Calculated properties

Formula & System & Method & Remark & Result \\
\hline
amorphous In-Zn oxide (In:Zn = 2:1) & O atom (bonded to 2 In and 1 Zn; 3.14 Å from the defect) at an O vacancy (charge +2; the missing O was bonded to 3 In; nearest metals In at 2.4 Å, In at 2.5 Å, Zn at 2.8 Å, In at 3.2 Å and In at 3.4 Å) & HSE06 on r2SCAN geometries & such values missed their lab check; a learned potential made the glass & nuclear quadrupole coupling constant C_Q of ¹⁷O 4.01 MHz \\
bare AlN(10-10) & reaction Ti(NMe2)4 → Ti(NMe2)3* + NMe2* (dissociative adsorption), 0.93 nm² cell & RPBE//r2SCAN+rVV10 & not checked against measurements & adsorption energy of the reactant before it reacts (negative values mean binding) -1.48 eV; energy of the product relative to the separated reactants -1.51 eV \\
As dangling bond (backed by two Ga and one As) with added NH2 near the interface of Al2O3 on As-terminated GaAs(001) & interface 2: GaAs(001)/Al2O3, lower GaAs face, As termination, 1.2 Å into GaAs & HSE06 & one site in one model; shallow levels aren't counted; a lower structure may be missing; the passivant also bonds to other atoms & sole stable charge state within the GaAs band gap 0.00 e \\
MoH2Cp2 adsorbed on Mo(321) precovered with 6.6 CO per nm² & surface cell area 1.67 nm² & RPBE//rev-vdW-DF2 & the same calculation in rev-vdW-DF2 missed its lab check on clean surfaces; an adsorbate's ring lies on the surface, and has nearly left its metal; it may split as it lands & ΔE_ads relative to the clean surface (positive = weaker adsorption) 1.17 eV \\